Computed values

amorphous form of AlF₃, top Al atom (originally bonded to 5 F) carrying 1 PMe3, surface unit cell of 1.39 nm² | r2SCAN+rVV10 (remark: a state may be metastable; one site of one small amorphous model) | atoms-in-molecules (AIM) Bader charge of Al: 2.59 e | total Bader charge on the ligands: 0.13 e | outward relaxation of the Al atom: 0.17 angstrom | shortest bond distance from the Al atom to the surface: 1.81 angstrom | CN of Al to the surface (remaining bonds, excluding ligands): 3